DFT results

When orthorhombic RuB2(110) covered by bcc Na(100) is calculated with r2SCAN+rVV10, the work of separation (WoS) is 1.82 J/m², the shortest interatomic distance across the interface is 2.73 Å and the work function difference (Na minus RuB2) is -2.76 eV. When rhombohedral ZnPtF6(01-12) covered by bcc Ta(110) is calculated with r2SCAN+rVV10 (remark: this method failed a lab check: work of separation), the work of separation (WoS) is 5.35 J/m². When tetragonal BiOI(001) covered by tetragonal Ta2Si(101) is calculated with r2SCAN+rVV10 (remark: this method failed a lab check: work of separation), the work of separation (WoS) is 0.743 J/m². When cubic InP(110) covered by orthorhombic BaTiO3(010) is calculated with r2SCAN+rVV10, the work of separation (WoS) is 1.14 J/m², the shortest interatomic distance across the interface is 2.21 Å and the potential step due to the interface dipole is -1.87 eV. We ran r2SCAN+rVV10 on trigonal SrZn2P2(0001) covered by fcc Au(100) (remark: this method failed a lab check: work of separation) and found that its work of separation (WoS) is 1.50 J/m². We ran r2SCAN+rVV10 on cubic SrF2(110) covered by bcc Nb(111), lattice match 4 (remark: this method failed a lab check: work of separation) and found that its work of separation (WoS) is 0.962 J/m². When cubic ZnS(110) covered by β-Ta2N(10-10) is calculated with r2SCAN+rVV10 (remark: this method failed a lab check: work of separation), the work of separation (WoS) is 1.93 J/m². We ran r2SCAN+rVV10 on half-Heusler LiAlSi(110) covered by rhombohedral MoS2(0001) and found that its work of separation (WoS) is 0.373 J/m², its shortest interatomic distance across the interface is 2.65 Å and its potential step due to the interface dipole is 0.866 eV. When P-4m2 AlInP2(001) [zincblende (100)] on P63/mmc CuScO2(11-22), fit 4 is calculated with r2SCAN+rVV10, the work of separation (WoS) is 1.95 J/m², the shortest interatomic distance across the interface is 2.05 Å and the potential step due to the interface dipole is 0.714 eV. When hexagonal GaS(0001) covered by trigonal CaO2H2(0001) is calculated with r2SCAN+rVV10, the work of separation (WoS) is 0.245 J/m², the shortest interatomic distance across the interface is 2.88 Å and the potential step due to the interface dipole is -0.213 eV. We ran r2SCAN+rVV10 on cubic Li2Se(110) covered by cubic GaSb(110), lattice match 2 and found that its work of separation (WoS) is 0.348 J/m², its shortest interatomic distance across the interface is 2.59 Å and its potential step due to the interface dipole is 1.18 eV. When hexagonal MoC(10-10) covered by fcc Al(100), lattice match 2 is calculated with r2SCAN+rVV10, the work of separation (WoS) is 4.40 J/m², the shortest interatomic distance across the interface is 2.08 Å and the work function difference (Al minus MoC) is -0.979 eV.